3R-AgScO2 was studied in SevenNet-l3i5 (machine-learned potential), where its Voigt–Reuss–Hill shear modulus equals 32.70 GPa, its Young's modulus (Voigt–Reuss–Hill average) equals 90.16 GPa, its C11 equals 184.9 GPa, its C12 equals 70.13 GPa, its C13 equals 81.56 GPa and its C33 equals 310.8 GPa.
orthorhombic Cu5AgPt2 in Cmmm was studied in SevenNet-l3i5 (machine-learned potential), where its Voigt–Reuss–Hill shear modulus equals 56.19 GPa and its Young's modulus (Voigt–Reuss–Hill average) equals 151.2 GPa.
Within PET-OMAD-S (machine-learned potential), monoclinic Zr3GeSi2N8 in Pm is found to have a Voigt–Reuss–Hill shear modulus of 35.11 GPa, a Young's modulus (Voigt–Reuss–Hill average) of 94.66 GPa, a polycrystalline Poisson's ratio ν (Hill average) of 0.348, a vL (polycrystal) of 5.773 km/s, a transverse sound velocity vt of the polycrystalline aggregate of 2.786 km/s and a Debye temperature ΘD from the average sound velocity of 391.6 K.
Within PET-OMat-S (machine-learned potential), monoclinic Nb3HfO8 in C2/m is found to have a Voigt–Reuss–Hill shear modulus of 82.52 GPa, a Young's modulus (Voigt–Reuss–Hill average) of 218.9 GPa, a polycrystalline Poisson's ratio ν (Hill average) of 0.326, a vL (polycrystal) of 7.018 km/s, a transverse sound velocity vt of the polycrystalline aggregate of 3.563 km/s and a Debye temperature ΘD from the average sound velocity of 512.9 K.
trigonal GaIn3Te2Se2 in P3m1 was studied in PET-OMAD-S+D3(BJ) (machine-learned potential), where its Voigt–Reuss–Hill shear modulus equals 14.59 GPa, its Young's modulus (Voigt–Reuss–Hill average) equals 38.25 GPa, its C11 equals 63.45 GPa, its C12 equals 25.30 GPa, its C13 equals 18.59 GPa and its C33 equals 53.51 GPa.
Within EAM (force field), L12 NiAu3 is found to have a Voigt–Reuss–Hill shear modulus of 38.74 GPa, a Young's modulus (Voigt–Reuss–Hill average) of 107.8 GPa, a C11 of 193.6 GPa, a C12 of 149.8 GPa, a C44 of 56.78 GPa and a polycrystalline Poisson's ratio ν (Hill average) of 0.391.
orthorhombic Nb2Hf3Ti2C7 in Imm2 was studied in MACE-MPA-0 (machine-learned potential), where its Voigt–Reuss–Hill shear modulus equals 191.2 GPa, its Young's modulus (Voigt–Reuss–Hill average) equals 465.2 GPa, its polycrystalline Poisson's ratio ν (Hill average) equals 0.216, its vL (polycrystal) equals 7.573 km/s, its transverse sound velocity vt of the polycrystalline aggregate equals 4.557 km/s and its Debye temperature ΘD from the average sound velocity equals 662.7 K.
trigonal GaSc3As4 in P3m1 was studied in DFT (PBEsol), where its Voigt–Reuss–Hill shear modulus equals 8.47 GPa, its Young's modulus (Voigt–Reuss–Hill average) equals 24.29 GPa, its C11 equals 84.44 GPa, its C12 equals 81.50 GPa, its C13 equals 30.44 GPa and its C33 equals 103.7 GPa.
trigonal Zn2CdSe3 in P3m1 was studied in DFT-LDA, where its Voigt–Reuss–Hill shear modulus equals 24.13 GPa, its Young's modulus (Voigt–Reuss–Hill average) equals 64.46 GPa, its C11 equals 101.2 GPa, its C12 equals 47.00 GPa and its C13 equals 43.71 GPa.
As measured, unstrained TiO2 (rutile, P42/mnm) has a shear modulus of 110 GPa (298 K) and a Young's modulus of 283 GPa (ceramic). tetragonal TiO2 in P42/mnm (in the SnO2 lattice) was studied in PET-OMAD-S+D3(BJ) (machine-learned potential), where its Voigt–Reuss–Hill shear modulus equals 78.82 GPa, its Young's modulus (Voigt–Reuss–Hill average) equals 186.8 GPa, its C11 equals 145.3 GPa, its C12 equals 39.90 GPa, its C13 equals 83.53 GPa and its C33 equals 245.8 GPa.
Within PET-OMat-S (machine-learned potential), VTaC2 in I41/amd is found to have a Voigt–Reuss–Hill shear modulus of 180.3 GPa, a Young's modulus (Voigt–Reuss–Hill average) of 449.2 GPa, a C11 of 596.5 GPa, a C12 of 152.6 GPa, a C13 of 138.7 GPa and a C33 of 596.5 GPa.
rhombohedral LuCsF4 in R-3m was studied in PET-MAD-S 1.6 (machine-learned potential), where its Voigt–Reuss–Hill shear modulus equals 26.46 GPa, its Young's modulus (Voigt–Reuss–Hill average) equals 69.03 GPa, its C11 equals 89.67 GPa, its C12 equals 48.60 GPa, its C13 equals 35.22 GPa and its C33 equals 112.0 GPa.
Si3C2Ge in I-4m2 was studied in PET-OMAD-S (machine-learned potential), where its Voigt–Reuss–Hill shear modulus equals 77.32 GPa, its Young's modulus (Voigt–Reuss–Hill average) equals 198.0 GPa, its C11 equals 221.9 GPa, its C12 equals 96.43 GPa, its C13 equals 119.3 GPa and its C33 equals 248.1 GPa.
Within optB88-vdW, tetragonal PtK2H4 in I4/mmm is found to have a Voigt–Reuss–Hill shear modulus of 9.13 GPa, a Young's modulus (Voigt–Reuss–Hill average) of 23.52 GPa, a C11 of 28.14 GPa, a C12 of 11.87 GPa and a C13 of 12.73 GPa.
rhombohedral SnGe9 in R3m was studied in SevenNet-0 (machine-learned potential), where its Voigt–Reuss–Hill shear modulus equals 10.10 GPa, its Young's modulus (Voigt–Reuss–Hill average) equals 28.05 GPa, its polycrystalline Poisson's ratio ν (Hill average) equals 0.389, its empirically predicted hardness HV equals 1.525 GPa, its vL (polycrystal) equals 3.292 km/s and its transverse sound velocity vt of the polycrystalline aggregate equals 1.403 km/s.
hexagonal MoNb5N6 in P-6m2 was studied in MACE-MPA-0 (machine-learned potential), where its Voigt–Reuss–Hill shear modulus equals 176.4 GPa, its Young's modulus (Voigt–Reuss–Hill average) equals 463.0 GPa, its C11 equals 655.2 GPa, its C12 equals 281.5 GPa, its C13 equals 256.4 GPa and its C33 equals 808.5 GPa.